Simulation summary

- CuPSe3 (P42/mnm): DFT-r2SCAN dNN(P–Se) 2.20 Å, dNN(Cu–Se) 2.40 Å
- monoclinic BaMgMnF7 (P21/c): r2SCAN+U dNN(Mn–F) 1.81 Å, dNN(Mg–F) 1.89 Å, dNN(Ba–F) 2.59 Å
- triclinic TlCu2MnCl8 (P-1): r2SCAN+U+rVV10 dNN(Cu–Cl) 2.29 Å, dNN(Mn–Cl) 2.30 Å, dNN(Tl–Cl) 3.26 Å
- rhombohedral EuCuF6 (R-3): DFT-r2SCAN dNN(Cu–F) 1.88 Å, dNN(Eu–F) 2.24 Å
- TaVMo (P4/nmm): DFT-r2SCAN dNN(V–Mo) 2.65 Å, dNN(Ta–Mo) 2.75 Å
- orthorhombic Ba4AuSi22 (Ama2): DFT-r2SCAN shortest Si–Si bond length 2.32 Å, dNN(Au–Si) 2.45 Å, dNN(Ba–Si) 3.30 Å
- cubic Ba4Bi3ZnO12 (Im-3m): DFT-r2SCAN dNN(Bi–O) 2.10 Å, dNN(Zn–O) 2.14 Å, dNN(Ba–O) 3.00 Å
- rhombohedral CsAg2CeBr6 (R3): r2SCAN+U dNN(Ag–Br) 2.87 Å, dNN(Ce–Br) 2.92 Å, dNN(Cs–Br) 3.52 Å
- triclinic C5H7N3O4 (P-1): r2SCAN+rVV10 shortest C–C bond length 1.39 Å
- Ca2IrZnC (P4/mmm): DFT-r2SCAN dNN(Ir–C) 1.92 Å, dNN(Ca–C) 2.54 Å, dNN(Ca–Zn) 3.19 Å
- orthorhombic Sr3Zn9In2 (Immm): DFT-r2SCAN shortest Zn–Zn bond length 2.62 Å, dNN(Zn–In) 2.77 Å, dNN(Sr–Zn) 3.18 Å
- Sc2Ni6Ga (C2/m): DFT-r2SCAN dNN(Ni–Ga) 2.31 Å, shortest Ni–Ni bond length 2.37 Å, dNN(Sc–Ni) 2.66 Å
- rhombohedral Li4CeNp3S8 (R-3m): DFT-r2SCAN dNN(Li–S) 2.77 Å, dNN(Np–S) 2.81 Å, dNN(Ce–S) 2.84 Å
- C32H20Cu2Mo4N4O17 (P-1): r2SCAN+rVV10 dNN(H–C) 1.08 Å, dNN(C–O) 1.25 Å, dNN(N–C) 1.33 Å, shortest C–C bond length 1.36 Å, dNN(Mo–O) 1.70 Å, dNN(Cu–O) 1.89 Å
- monoclinic Ca2Ag2Sn (C2/c): DFT-r2SCAN shortest Ag–Ag bond length 2.74 Å, dNN(Ag–Sn) 2.87 Å, dNN(Ca–Ag) 3.14 Å
- monoclinic SrY5Se6 (C2/m): r2SCAN+rVV10 dNN(Y–Se) 2.85 Å, dNN(Sr–Se) 2.96 Å
- trigonal Mg6Ir2Au (P-3m1): DFT-r2SCAN dNN(Mg–Au) 2.60 Å, dNN(Mg–Ir) 2.68 Å
- monoclinic CsPu2F6 (C2/m): DFT-r2SCAN dNN(Pu–F) 2.36 Å, dNN(Cs–F) 3.02 Å
- monoclinic AgFeMo2O8 (C2/c): r2SCAN+U dNN(Mo–O) 1.73 Å, dNN(Fe–O) 1.98 Å, dNN(Ag–O) 2.35 Å
- monoclinic CaEu2MoO6 (P21/c): DFT-r2SCAN dNN(Mo–O) 1.95 Å, dNN(Ca–O) 2.28 Å, dNN(Eu–O) 2.39 Å
- monoclinic Mn2Pd2Au (C2/m): DFT-r2SCAN dNN(Mn–Pd) 2.71 Å, dNN(Mn–Au) 2.74 Å
- monoclinic K2Tl2SnCl6 (C2/m): r2SCAN+rVV10 dNN(Sn–Cl) 2.85 Å, dNN(K–Cl) 3.08 Å, dNN(Tl–Cl) 3.16 Å
- monoclinic CuPtO4 (P21/c): r2SCAN+U dNN(Pt–O) 1.94 Å, dNN(Cu–O) 1.98 Å
- hexagonal Ta2Fe3Ge (P63/mmc): DFT-r2SCAN shortest Fe–Fe bond length 2.34 Å, dNN(Fe–Ge) 2.48 Å, dNN(Ta–Ge) 2.84 Å